DFT results

| Crystal | Space group | Method | Total DOS at the Fermi energy calculated with SOC [per eV per atom] |
|---|---|---|---|
| YPt2Ag | P4/mmm, No. 123 | DFT (r2SCAN) | 0.15 |